Formula & Symmetry & Case & Theory & Remark & Result \\
\hline
reaction Mo(PhEt)* → Mo* + PhEt* on Mo(110) & - & PhEt: ethylbenzene & optB88-vdW//rev-vdW-DF2 & the same calculation in rev-vdW-DF2 missed its lab check & forward barrier Ea,fwd, referenced to the adsorbed reactant 0.38 eV \\
rutile TiO2 & P42/mnm & Fe on Ti's site, charge +1, spin 3/2, about C2v symmetry, nucleus: O with 3 Ti at 1.93 to 1.98 Å, 3.49 Å from the atom with the most spin, mean of 2 alike & HSE06 hybrid DFT & this charge is never the stable one; the ground state is unsure & smallest-magnitude principal value of the ¹⁷O hyperfine tensor 0.28 MHz; ¹⁷O HFC principal value Aii (second largest in magnitude) -0.40 MHz; ¹⁷O principal hyperfine coupling constant (largest in magnitude) -1.20 MHz; core-polarisation term of the isotropic ¹⁷O HFCC 0.22 MHz \\
W & Im-3m & Cu_W defect & r2SCAN meta-GGA & not checked against measurements & dissolution energy of Cu, referenced to bulk Cu 1.52 eV \\
surface reaction Si2H6* → SiH3SiH2* + H* over Rh(111) in the presence of 1.9 adsorbed acac groups per nm² & - & 1.57 nm² cell, acac: acetylacetonate & optB88-vdW//rev-vdW-DF2 & the same calculation in rev-vdW-DF2 missed its lab check on clean surfaces' barriers; a bond is so stretched that an adsorbate may be little more than its pieces; an adsorbed state may be short-lived; the saddle is mainly another motion than the bond's breaking & activation energy of the reverse reaction from the separately adsorbed products 4.07 eV \\